Compound, Symmetry, System, Theory, Remark, Result
monoclinic HfO2, -, "interstitial B, net spin 1 μB at charge -2 and 0 μB at charge -3, in a metastable form at charge -2", r²SCAN + one-dimensional multiphonon theory with HSE06 coupling, "one charge is never the lowest (negative U); depends on where the coupling is taken; such values missed their lab check badly, and real capture can be far faster", "electron capture cross-section σn at room temperature via direct multiphonon emission, defect charge q = -2 before capture 5.9e-19 cm²"
diamond cubic Si, "Fd-3m, cubic", "interstitial Ge, net spin 0 μB at charge +2 and 1 μB at charge +1", HISS + one-dimensional multiphonon theory with HSE06 coupling, "one charge is never the lowest (negative U); other routes probably dominate; such values missed their lab check badly, and real capture can be far faster", "σp (direct multiphonon, 300 K, q = +1) 1.2e-21 cm²"